Calculated properties

| Crystal | Space group | Case | Theory | Remark | Result |
|---|---|---|---|---|---|
| CoSi2 | Fm-3m | randomly placed Rh atoms on Co sites, 2.9 per 100 lattice sites, or 9% of the Co sites | GGA-PBEsol | - | density of states at the Fermi level 0.32 states/(eV atom) |
| second transition state for Ge–O bond cleavage in Ge(OGeH$_{3}$)$_{2}$(OH)-OGeH$_{3}$ (GeO$_{2}$ cluster model) by HF in aqueous solution | - | 3 further explicit waters, etchant at 1 mol/L, associative path; at this point: H transfer | B3LYP-D4/C-PCM | - | Ge-O distance (bond to the leaving group) 1.840 Å; magnitude of the imaginary frequency 418 cm-1 |
| gaseous i-C3F7OCH3 | - | name: heptafluoroisopropyl methyl ether | G0W0@ωB97X-D3(BJ)//ωB97X-D3(BJ) | not checked against measurements | binding energy of occupied level 22 (counted from the highest, with levels of like energy grouped) 26.5 eV; binding energy of occupied level 23 (counted from the highest, with levels of like energy grouped) 33.9 eV; binding energy of occupied level 24 (counted from the highest, with levels of like energy grouped) 38.9 eV |
| wet-chemical oxidation of the Si-Ge bond in SiGe (SiH$_{2}$(OH)-GeH$_{3}$ cluster) by F⁻-containing aqueous H$_{2}$O$_{2}$ | - | 3 additional explicit water molecules, 1 M preassociated etchant, stepwise oxidation | r2SCAN-D4/SMD//B3LYP-D4 | this method missed its lab check | Gibbs energy of the reactant complex relative to the separated reactants (25 °C) 5.1 kJ/mol; Gibbs energy of the first transition state relative to the separated reactants (Si-O forms and H transfer, 25 °C) 42.5 kJ/mol; Gibbs energy of the first intermediate relative to the separated reactants (adduct, 25 °C) 37.6 kJ/mol; Gibbs energy of the second transition state relative to the separated reactants (2 H transfers, 25 °C) 40.6 kJ/mol; Gibbs energy of the second intermediate relative to the separated reactants (adduct, 25 °C) 39.8 kJ/mol; Gibbs energy of the third transition state relative to the separated reactants (Ge-O forms, Si-Ge breaks, O-O breaks and H transfer, 25 °C) 21.0 kJ/mol |